Calculated properties

compound; symmetry; system; method; remark; result
Ga₅AuLa; P4/mmm; neutral lanthanum antisite on the gallium site (LaGa) (12-fold site), 28 atoms/cell; WC; -; average DOS within approximately ±0.4 eV of the Fermi level 0.400 states/eV per atom
Hf2TiGeO8; P2/m; La substituting for Hf, 1 in 4; HLE17; -; "total spin magnetic moment of the cell 1 μB; largest single-site spin moment (m_max) 0.795 μB"
InScRb₂Cl₆; R3̄; -; HSE; -; "calculated maximum bandgap in the neighbourhood of the Fermi energy 4.075 eV; calculated HOMO-LUMO gap 4.075 eV"
MoTa₂N₃(010) surface; Pmc2₁; 8.9 Å thick layer; r²SCAN; -; average DOS within approximately ±0.2 eV of the Fermi level 0.564 states/eV per atom
Au2In6Sn; P-3m1; (10-10) surface, 12.1 Å film; GGA-PBEsol; -; electron work function 4.12 eV
YAgS2; P3m1; (11-20) surface, 6.0 Å film; vdW-DF3-opt1; doubtful: it includes the strain energy of another functional's geometry; specific surface energy 0.80 J m-2
barium metatantalate; P3̄1m; ruthenium replacing tantalum (RuTa), 16.7% Ru substitution; GGA-PBEsol; -; "total spin magnetic moment of the cell 3.001 μB; largest single-site spin moment (m_max) 1.974 μB"
ZnCu₂SiS₂Te₂; C2; selenium replacing tellurium (SeTe), 1 of 8 replaced; r²SCAN; -; "lattice constant a 12.35 Å; lattice constant b 5.575 Å; unit cell dimension c 5.556 Å; ⟨d_NN⟩ (dopant site, 4-fold coordination) 2.445 Å; relative variation of the volume per atom -1.399 %"
Al₅GaPAs₅; Pmm2; germanium replacing phosphorus (GeP), 1 of 4 replaced; GGA-PBEsol; -; ΔE_sub 1.80 eV
PtNi2Ga; I-4m2; -; optB88-vdW; -; "average DOS within approximately ±0.2 eV of the Fermi level 1.256 states/eV per atom; average v_F 2.154 10⁵ m/s"
Ga6Sn; P4/nbm; (101) surface, 7.1 Å film; HSE; doubtful: it includes the strain energy of another functional's geometry; specific surface energy 0.49 J m-2
ZnTi₃C₂; P6₃/mmc; magnesium replacing titanium (MgTi) (3-fold site), 1 of 24 replaced; GGA-PBEsol; -; average DOS within approximately ±0.4 eV of the Fermi level 0.495 states/eV per atom
Sc4SnBiN2; P-6m2; neutral Sn-on-Sc antisite (site 1 of 2), 32-atom cell; GGA-PBEsol; -; average DOS within approximately ±0.4 eV of the Fermi level 0.412 states/eV per atom
TaMo4CN4; P3m1; neutral Mo vacancy (site 4 of 4), 40-atom cell, from the pure elements; LDA; doubtful: it includes the strain energy of another functional's geometry; defect formation enthalpy ΔH_f 3.98 eV
wurtzite magnesium selenide; P6₃mc; -; GGA-PBEsol; -; cell volume per atom 26.1 Å³/atom
Cu₃Ca₂; -; thin (101̄0)-oriented layer, thickness ≈ 11 Å; r²SCAN; -; electron work function 3.12 eV